At the DFT (r2SCAN) level, the (3 1 $\bar{2}$) face of TlAgHgSe$_3$ (thallium silver mercury selenide) (space group Cm) shows a surface energy of 0.23 J/m2.
According to DFT (r2SCAN), the intermetallic Ta$_2$MoBe$_2$(0 0 1) surface (space group P4/mbm) has a surface energy of 3.38 J/m2.